At the DFT-r2SCAN level, Ho2SbO2 in I4/mmm shows a permittivity at 633 nm (ε1) of 0.16 and a permittivity at 633 nm (ε2) of 0.40.
According to DFT-r2SCAN, In3Ag2Ba2 in C2/m has a permittivity at 633 nm (ε1) of -5.4 and a permittivity at 633 nm (ε2) of 15.
According to DFT-r2SCAN, BiPtSb in P213 has a permittivity at 633 nm (ε1) of 4.8 and a permittivity at 633 nm (ε2) of 36.
According to r2SCAN+rVV10, MgCuBaTe3 in Cmcm has a permittivity at 633 nm (ε1) of 4.5 and a permittivity at 633 nm (ε2) of 0.75.
At the DFT-r2SCAN level, Ni2GdP2 in I4/mmm shows a permittivity at 633 nm (ε1) of 3.0 and a permittivity at 633 nm (ε2) of 16.
According to DFT-r2SCAN, Hf3ScN2 in P-3m1 has a permittivity at 633 nm (ε1) of 5.7 and a permittivity at 633 nm (ε2) of 13.
At the DFT-r2SCAN level, Au8GaGe2 in P2/m shows a permittivity at 633 nm (ε1) of -19 and a permittivity at 633 nm (ε2) of 17.
According to DFT-r2SCAN, Pd6PtGe2 in R-3m has a permittivity at 633 nm (ε1) of -7.9 and a permittivity at 633 nm (ε2) of 22.
At the DFT-r2SCAN level, TlAu3Cs4 in Pmm2 shows a permittivity at 633 nm (ε1) of 4.4 and a permittivity at 633 nm (ε2) of 4.5.
According to r2SCAN+rVV10, Y4SbTe3 in Cmmm has a permittivity at 633 nm (ε1) of 2.2 and a permittivity at 633 nm (ε2) of 2.7.
At the DFT-r2SCAN level, BaNiGe3 in I4mm shows a permittivity at 633 nm (ε1) of 3.2 and a permittivity at 633 nm (ε2) of 21.
According to DFT-r2SCAN, Au2NiLa5 in Pbam has a permittivity at 633 nm (ε1) of -10 and a permittivity at 633 nm (ε2) of 19.